Computed values

TiTaN₂ (P3̄m1); PBE; heat of formation -1.17 eV/atom
2H-NbS₂; MACE-MPA-0 (machine-learned potential) (remark: doubtful: it includes the strain energy of another functional's geometry); heat of formation -1.00 eV/atom [measured: NbS2 (phase not stated): formation enthalpy = -356 kJ/mol (298.15 K)]
InGaSe₂, atomically thin sheet; rev-vdW-DF2; heat of formation -0.47 eV/atom
HfTaW₂O₈ (P1̄); PBEsol; heat of formation -2.46 eV/atom
PdTa₂S₃Se₃ (Cm); PET-OMat-S (machine-learned potential) (remark: doubtful: it includes the strain energy of another functional's geometry); heat of formation -0.74 eV/atom
Zn2PBr (R3m), sheet, 1 layer; BLYP+D3; heat of formation -0.43 eV/atom
Sn₃SiC₄ (P4̄3m); r2SCAN; heat of formation 0.50 eV/atom
SnSiO₄ (P2₁); MACE-MPA-0 (machine-learned potential) (remark: doubtful: it relaxed to a cell whose proportions differ from the given one's by over 8%); heat of formation -2.23 eV/atom
Sn₄P₄I₃Br (Cm); PBEsol; heat of formation -0.11 eV/atom
TiPdSi₂ (P2₁/m); PBE (remark: doubtful: it includes the strain energy of another functional's geometry); heat of formation -0.49 eV/atom
ilmenite NaBiO3 (R-3); SevenNet-0 (machine-learned potential); heat of formation -1.21 eV/atom
rhombohedral LaAlO₃; PBE; heat of formation -3.27 eV/atom [measured: formation enthalpy = -1801.6 kJ/mol (perovskite, 298 K)]
Lu₃TaO₇ (C222₁); PBEsol; heat of formation -3.45 eV/atom
PdNi₃ (P2₁/m); SevenNet-l3i5 (machine-learned potential); heat of formation 0.02 eV/atom
Sc₂YAlSi₄O₁₄ (C2); r2SCAN; heat of formation -3.35 eV/atom
MoSeTe (P3̄m1), atomically thin sheet, 1L; rev-vdW-DF2; heat of formation -0.36 eV/atom